Simulation summary

| formula | symmetry | system | experiment | method | remark | result |
|---|---|---|---|---|---|---|
| Cd4GeS5 | I4/mmm | on the lattice of Cd4SnS5 | - | r²SCAN | - | average nearest-neighbor distance 2.743 Å; mean Ge-site bond distance (CN = 6) 2.762 Å |
| InGa2AlAs4 | I-42m | - | - | r²SCAN | - | volume 24.1 Å^3/atom |
| BaZnSbH | P3m1 | - | - | DSH | - | calculated band gap 1.75 eV |
| Ag3SO4F | P-43m | at 16 GPa | - | PET-MAD-S 1.6 (machine-learned potential) | - | volume 11.9 Å^3/atom |
| CaRhNiGe2 | I-4m2 | - | - | HSE | - | volume 17.0 Å^3/atom |
| D019 Fe3Ga | P63/mmc | +0.8% uniaxial strain along [0001] | - | HSE | doubtful; without LO-TO splitting | ω_max(Γ) 292 1/cm |
| Ge3Se2Te | P2_1/m | - | - | WC | - | harmonic mean of the directional hole effective masses 0.198 m₀ |
| chalcopyrite copper aluminium disulphide | - | uniaxial ε_[001] = +3%, ε⊥ = 0 | unstrained CuAlS2 (chalcopyrite, I-42d): band gap 3.49 eV (300 K, direct, electroreflectance) | HISS | - | calculated Eg (direct) 3.662 eV |
| half-Heusler MnCoTe | - | uniaxial strain ∥ [111]: +1.5% | - | rMS-RPBEl | - | density of states within about 0.2 eV of the Fermi energy 0.429 states/eV per atom; average band velocity magnitude at EF 4.566 10⁵ m/s; spin polarization near EF 99.05 %; maximum local spin moment 3.743 Bohr magnetons; E_strain 1.310 meV/atom; uniaxial stress (+ tensile, − compressive) 1.890 GPa |
| Pt3TeS2Se3 | Cm | uniaxial strain ∥ [010]: -3% | - | DFT-LDA | - | density of states within about 0.2 eV of the Fermi energy 0.132 states/eV per atom |
| Al2Se2Te | I41md | at 4 GPa | - | PET-OMat-S (machine-learned potential) | - | directionally averaged lattice thermal conductivity κL at 300 K 2.640 W/(m·K); κ_lat ⊥ c at 300 K 2.691 W/(m·K); c-axis κ_lat at 300 K 2.538 W/(m·K); lattice thermal conductivity (κxx + κyy + κzz)/3 at 300 K with one isotope per element 2.689 W/(m·K) |
| PdAuCuSn2 | P3m1 | - | - | r²SCAN | - | density of states within about 0.2 eV of the Fermi energy 0.272 states/eV per atom |